First-principles data

Task: estimate the r²SCAN result for La4PtSeS2 [P2/m].
Answer: lattice constant a 7.409 Å, lattice constant b 4.171 Å and lattice constant c 7.464 Å

Task: estimate the r²SCAN result for Sn_{In} in orthorhombic Sc₂InN₃ [Cmcm] (12.5% Sn).
Answer: lattice constant a 4.561 Å, lattice constant b 13.61 Å, lattice constant c 4.551 Å, mean distance from the doped site to its 6 nearest neighbours 2.229 Å and change in volume per atom -0.313 %

Q: What does r²SCAN give for Se_{Br} in tetragonal Rb₂CdCl₂Br₂ [I4/mmm] (1 in 10)?
A: The lattice constant a is 5.269 Å, the lattice constant c is 16.92 Å, the mean distance from the doped site to its nearest neighbour is 2.654 Å and the change in volume per atom is 0.477 %.

Q: What does r²SCAN give for Li_{Zn} (site 4 of 5) in monoclinic CdZn₅Te₆ [Cm] (20% Li)?
A: The lattice constant a is 22.61 Å, the lattice constant b is 4.308 Å, the lattice constant c is 7.313 Å, the mean distance from the doped site to its 4 nearest neighbours is 2.699 Å and the change in volume per atom is 0.054 %.

Task: estimate the r²SCAN result for ScPd6Sn2 [P-62m].
Answer: lattice constant a 7.484 Å, lattice constant c 3.114 Å, density 10.12 g/cm³, mean distance to the nearest neighbour 2.680 Å and shortest distance between two atoms 2.663 Å

Task: estimate the PBEsol result for Ti_{Mo} (site 3 of 3) in monoclinic Ta₆WMo₅ [C2/m] (1 in 10).
Answer: lattice constant a 7.839 Å, lattice constant b 13.58 Å, lattice constant c 4.531 Å, mean distance from the doped site to its 8 nearest neighbours 2.804 Å and change in volume per atom 0.336 %

Q: What does r²SCAN give for monoclinic Ba₂SrNBi [P2/m]?
A: The lattice constant a is 5.286 Å, the lattice constant b is 5.531 Å and the lattice constant c is 5.528 Å.

Task: estimate the PBEsol result for orthorhombic Yb₅Cu₂Cd [Fmmm].
Answer: lattice constant a 10.72 Å, lattice constant b 10.74 Å and lattice constant c 13.79 Å